First-principles data

When MgAs2O6 (No. 162) is calculated with PBEsol, the G is 82 GPa and the Young's modulus is 207 GPa.
We ran r2SCAN on AgIn5Hf2(BO3)8 (No. 148) and found that its cell volume per atom is 11 Å^3/atom.
When the CuHgBeGaTe4(1 1 0) surface (No. 82) is calculated with r2SCAN+rVV10 (remark: may be polar), the surface energy is 0.5 J m-2.
When Lu2O2Te (No. 38) is calculated with DD-r2SCANH with spin-orbit coupling, the minimum direct energy gap less the fundamental gap with the dielectric-dependent hybrid DD-r²SCANH is 0.87 eV.